First-principles data

RuPdGeSi (space group Pmn21) / PBEsol / crystallographic density Dx 8.903 g/cm³ / ⟨dNN⟩ 2.434 Å / lattice parameter a 3.137 Å / b lattice parameter 5.667 Å / length of lattice vector c 6.467 Å / average Pd-site bond length (12 nearest neighbors) 2.761 Å
cubic caesium lead chloride / PBE / crystallographic density Dx 3.917 g/cm³ / ⟨dNN⟩ 3.109 Å / lattice parameter a 5.741 Å / average Cl-site bond length (2 nearest neighbors) 2.871 Å; vs observed: density = 4.168 g/cm³ (cubic perovskite, 323 K, X-ray density), a = 5.599 Å (cubic perovskite, above 47 C)